DFT results

[WC] SrSb2SnO6 (space group R3), at 4 GPa: computed lowest direct band-gap energy E_dir = 2.304 eV
[HSE06] SrAgO2 (space group No. 12), +2.4% uniaxial strain along [001]: computed lowest direct band-gap energy E_dir = 1.710 eV